We ran r²SCAN on an In atom (bonded to 6 O; 2.67 Å from the defect) at an O vacancy holding two H (charge +2; as one H on metal and a hydroxyl; the missing O was bonded to 3 In; nearest metals In at 2.0 Å, In at 2.3 Å, In at 2.7 Å, Zn at 2.8 Å and In at 3.5 Å) in amorphous In-Zn oxide (In:Zn = 5:1) (remark: not checked against measurements; a learned potential made the glass; without the cell's charged background, about 0.2 eV higher per unit of positive charge; with the core hole its sign may differ) and found that its initial-state In 1s core-level binding energy shift relative to the In average in the defect-free film is 0.63 eV and its initial-state In 1s core-level binding energy shift relative to the same atom in the defect-free structure is 0.68 eV.